Simulation summary

C2BrNO (P-1) was studied in rVV10, where its electron band mass equals 3.05 m_0.